Computed values

A two-dimensional structure of ZrSnSe$_4$ (zirconium tin selenide) was studied in HSEsol (remark: doubtful: so small a gap may close between the k-points), where its calculated VBM–CBM gap equals 0.08 eV.